Simulation summary

r2SCAN+rVV10 run on oxygen-deficient Al-doped rutile TiO2 (2 Ti-site Al and 1 O vacancy in 8 f.u.), lowest arrangement found, (110) film at -2% biaxial strain, space group Cm (remark: not checked against measurements) finished: share of O in the valence band edge = 0.97, share of Ti in the conduction band edge = 0.89, share of O in the conduction band edge = 0.09
transition-state theory on r2SCAN-D4//PBE0-D3(BJ) run on gas-phase reaction Rh(EtCp)(cod) + NH3 → Rh(NH2)(cod) + EtCpH, cod: 1,5-cyclooctadiene (remark: not checked against measurements; the saddle lies below the separated products; the barrier from the reactants' complex may be much higher) finished: log10 of the rate per molecule in s⁻¹ under 100 Pa of the co-reactant (200 °C) = -12.6, log10 of the rate per molecule in s⁻¹ under 100 Pa of the co-reactant (300 °C) = -9.4, log10 of the rate per molecule in s⁻¹ under 100 Pa of the co-reactant (400 °C) = -7.6
r2SCAN+rVV10 run on one palladium atom on free-standing graphene with a double vacancy whose 4 edge atoms are replaced by nitrogen, where it lands, in a periodic sheet of 70 atoms finished: work function (on the atom's side) = 4.20 eV
B3LYP-D4/C-PCM with 12 explicit outer waters run on water-solvated [MoOF3(H2O)2] complex, octahedral, doublet finished: mean bond length from Mo to F = 1.948 Å, mean bond length from Mo to oxo = 1.678 Å, mean bond length from Mo to water = 2.186 Å, number of hydrogen bonds donated to the outer waters = 4, number of hydrogen bonds accepted from the outer waters = 4
HSE06 on r2SCAN+rVV10 geometries run on freestanding (001)-oriented tetragonal Hf0.5Zr0.5O2 (P42/nmc) thin film with a thickness of 6 cation layers, indexed on a 3.6 × 3.6 × 5.2 Å cell, Hf and Zr in alternate planes, at -1.5% biaxial strain, bare (remark: not checked against measurements) finished: surface energy (mean of both faces, relative to the equally strained crystal) = 1.27 J/m2, energy relative to the bulk monoclinic (P21/c) phase without strain = 477.6 meV per cation, energy of the equally strained crystal that it was cut from relative to the bulk monoclinic (P21/c) phase without strain = 149.8 meV per cation, magnitude of the difference between its faces' vacuum levels = 0.00 eV
optB86b-vdW on r2SCAN geometries run on Ti (titanium) (P63/mmc), Si_i migration (remark: not checked against measurements) finished: solution energy at the highest saddle (against bulk Si) = 1.03 eV
r2SCAN+rVV10//rev-vdW-DF2 run on *SiF2I2 → *SiFI2 + *F on C54-TiSi2(111) (Si-terminated) (remark: not checked against measurements) finished: reaction energy (each species adsorbed separately) = -0.44 eV
r2SCAN on HSE06 geometries run on diamond cubic elemental silicon (Fd-3m), B at an interstitial site, charge 0, spin 1/2, about Cs symmetry, nucleus: Si with 4 Si at 2.34 to 2.35 Å, 3.48 Å from the atom with the most spin, mean of 2 alike (remark: this charge is never the stable one) finished: net spin on the atom (in its Voronoi cell) = 0.031 electrons
transition-state theory on optB88-vdW//r2SCAN+rVV10 (no better than guessing on published processes) run on adsorbate-free W(110) against model SiOCH (methylated a-SiO2, 2.8 Si-bound CH3 and 1.4 OH per square nanometre), initial uptake of bis(ethylcyclopentadienyl)ruthenium after the inhibitor 3-hexyne (100 Pa; a layer with a one-molecule gap in each cell wherever it stays), precursor at 10 Pa (remark: r2SCAN+rVV10 missed its lab check on sticking probabilities; first steps on ideal surfaces, not a film's selectivity; one patch of a glass that a learned potential made; the slab may have a lower form; this approach missed its lab check on selectivity; uptake on SiOCH may be too high; uptake on W(110) may be too low) finished: log10 of the uptake rate on W(110) over that on SiOCH (250 °C) = 10.3, log10 of the uptake rate on W(110) over that on SiOCH (350 °C) = 7.8
r2SCAN+rVV10 run on CF on the hydroxylated (-111) facet of monoclinic-phase ZrO2 bearing 4.5 bridging OH nm⁻², coverage 0.75 per nm², intact (remark: not checked against measurements; at best metastable, as a reacted form is lower in r2SCAN+rVV10; a bond of the surface opens) finished: adsorption energy (negative if bound) = -1.95 eV
r2SCAN ΔSCF on r2SCAN+rVV10 geometries run on adsorbate-free Rh(111), N atom (bonded to 3 Rh of the surface) of reacted NF3 (split into N (on Rh) and 3 × F (on Rh)), coverage 1.01 per nm² (remark: not checked against measurements; other products may be lower) finished: core-level N 1s binding-energy shift (relative to N bonded to 3 F in gaseous NF3, after adding the adsorbate-free surface's work function) = -11.74 eV, initial-state part of the N 1s shift (relative to N bonded to 3 F in gaseous NF3, after adding the adsorbate-free surface's work function) = -5.83 eV, final-state (screening) part of the N 1s shift (relative to N bonded to 3 F in gaseous NF3, after adding the adsorbate-free surface's work function) = -5.91 eV
scalar-relativistic r2SCAN run on neutral Sc atom interacting with a neutral Sn atom in vacuum, lowest electronic state found, relative to the separate atoms (remark: not checked against measurements) finished: interaction energy (2 Å apart) = 1.358 eV, interaction energy (2.2 Å apart) = -0.487 eV, interaction energy (2.4 Å apart) = -1.463 eV
rev-vdW-DF2 run on OH-terminated α-cristobalite SiO2(101) with 4.9 single Si-OH groups per nm², band of the bend of CH bonded to two C and Hf (the 4th highest in wavenumber of 5 such; 2 modes per cell) at the reacting site before the step O-Hf(C5H5)(NMe2)2* → O-HfH(C5H5)(NMe2)* + MeN=CH2 (earlier: HfCp(NMe2)3 binds at O-H and loses NMe2 as HNMe2), 1.6 nm² cell (remark: not checked against measurements) finished: infrared intensity (per cell, field normal to the surface) = 0.7 km/mol
RPBE//rev-vdW-DF2 run on CH3CH2CH2CH2(ads) on IrAl(110) with Al/Ir termination (remark: the same calculation in rev-vdW-DF2 missed its lab check) finished: formation energy (against CH4(g) and H2(g)) = 3.36 eV
transition-state theory on HSE06-D3(BJ)//r2SCAN+rVV10 run on amorphous Si2N2O with 1.7 NH2, 3.4 OH and 3.4 NH per nm², reaction NH2* + BuSH → SBu* + NH3 (BuSH = butanethiol), 1.18 nm² cell, gas at 10 Pa (remark: r2SCAN+rVV10 missed its lab check on sticking probabilities; its edge-sharing tetrahedra may be unusually reactive; one patch of a glass that a learned potential made; the slab has a lower form) finished: log10 of the net rate per site in s⁻¹, ignoring competing reactions (150 °C) = -7.2, log10 of the net rate per site in s⁻¹, ignoring competing reactions (250 °C) = -6.1, log10 of the net rate per site in s⁻¹, ignoring competing reactions (350 °C) = -5.4, log10 of the net rate per site in s⁻¹, ignoring competing reactions (450 °C) = -4.8
transition-state theory on HSE06-D3(BJ)//r2SCAN+rVV10 run on Cu2O(100) with 5.6 bridging OH/nm² (model of native copper oxide), reaction O-H* + Hf(NMe2)4 → O-Hf(NMe2)3* + HNMe2 (Hf(NMe2)4 = tetrakis(dimethylamido)hafnium) at a full inhibitor layer of bis(dimethylamino)dimethylsilane (bound by SiMe2(NMe2)2 + H* → SiC4H12N* + C2H7N; 1.4 per nm²), less one molecule per cell,, 1.43 nm² cell, gas at 10 Pa (remark: not checked against measurements; an unconfirmed saddle; with estimated vibrations) finished: Arrhenius activation energy of the reaction from the adsorbed state (250 °C) = 0.14 eV, log10 of the rate constant of the reaction from the adsorbed state in s⁻¹ (250 °C) = 11.7, log10 of the reverse rate constant in s⁻¹ (250 °C) = 5.0, log10 of the reaction probability per collision (250 °C) = 0.0
PBE0-D3(BJ)//ωB97X-D3(BJ) run on dissociative electron attachment to gas-phase CoCl2(NH2) yielding Cl⁻ and CoCl(NH2) (remark: not checked against measurements) finished: thermochemical threshold energy at 0 K = -1.16 eV
r2SCAN-D4//ωB97X-D3(BJ) run on gas-phase dissociative electron attachment e⁻ + InH2(OiPr) → InH2⁻ + OiPr (remark: not checked against measurements) finished: thermochemical threshold energy at 0 K = 1.89 eV
harmonic transition-state theory on RPBE//rev-vdW-DF2 run on reaction Ru(PhEt)(chd)* → Ru(PhEt)* + chd* on Ru(0001), PhEt: ethylbenzene, chd: 1,3-cyclohexadiene (remark: the path may rise further; only an estimate, as no saddle converged; the reactant is unbound in this method, so this means little) finished: log10 of the forward rate constant in s⁻¹ (200 °C) = -4.0, log10 of the forward rate constant in s⁻¹ (300 °C) = -0.9, log10 of the forward rate constant in s⁻¹ (400 °C) = 1.2
RPBE at r2SCAN's lattice run on 4H-SiC (P63mc), C on Si's site next to Cl on C's site, 4H polytype, charge +3, Cs symmetry, local vibrational mode: the 2nd highest of 4 (remark: may lie within the host's longitudinal optical band) finished: harmonic wavenumber = 997 cm-1
r2SCAN-D4/SMD//B3LYP-D4 run on Si–N bond rupture upon H3PO4 attack on the silicon nitride model compound Si(NHSiH3)(NH2)2-NH2 in aqueous media, 3 further explicit waters, etchant at 1 mol/L, associative path (remark: this method missed its lab check) finished: Gibbs energy of the reactant complex relative to the separated reactants (25 °C) = -21.7 kJ/mol, Gibbs energy of the first transition state relative to the separated reactants (Si-O forms, 25 °C) = -0.4 kJ/mol, Gibbs energy of the first intermediate relative to the separated reactants (adduct, 25 °C) = -26.2 kJ/mol, Gibbs energy of the second intermediate relative to the separated reactants (adduct, 25 °C) = -75.6 kJ/mol, Gibbs energy of the third transition state relative to the separated reactants (H transfer, 25 °C) = -66.7 kJ/mol, Gibbs energy of the third intermediate relative to the separated reactants (adduct, 25 °C) = -68.1 kJ/mol
r2SCAN-D4//PBE0-D3(BJ) run on gas-phase reaction cyclo[CH(SiH3)CHCHCHCH] → cyclo[C(SiH2)CHCHCHCH] + H2 (remark: the same calculation in ωB97M-V missed its lab check on main-group barriers) finished: activation enthalpy at 298 K (one step) = 283.0 kJ/mol
DFT (r2SCAN) run on L21 AlZrPd2 (remark: not checked against measurements; the lattice has imaginary phonons at 295 K in one or more functionals) finished: ballistic conductance per area (across the (001) plane) = 0.606 ×10¹⁵ S/m², ballistic conductance per area (across the (110) plane) = 0.671 ×10¹⁵ S/m², ballistic conductance per area (across the (111) plane) = 0.722 ×10¹⁵ S/m², ballistic conductance per area (mean over all planes) = 0.675 ×10¹⁵ S/m²
ωB97M-V//ωB97X-D3(BJ) run on gaseous Ni(O2CH), name: (formato)nickel finished: ground-state spin multiplicity = 2